polar o-phase (Pca21) HfO2 (011) film with 8 layers of metal ions and vacuum on both sides, polar axis c, at +3% biaxial strain, with 1 × (OH⁻ added on the positive face and H⁺ added on the negative face) per 39 Å² cell / r2SCAN+rVV10 (remark: not checked against measurements) / in-plane normal stress of the equally strained bulk along the 5.38 Å lattice vector (positive in tension) 10.92 GPa / bulk in-plane stress normal to the 5.38 Å cell axis at the film's strain (negative if compressive) 9.84 GPa / absolute off-diagonal in-plane stress σxy of the equally strained bulk crystal (x ∥ 5.38 Å lattice vector) 0.01 GPa / longitudinal surface stress along the 5.38 Å edge of the surface cell (negative if compressive) -0.26 N/m / tension-positive surface stress at right angles to the cell's 5.38 Å side 3.52 N/m / absolute in-plane shear surface stress parallel to the 5.38 Å cell edge 0.11 N/m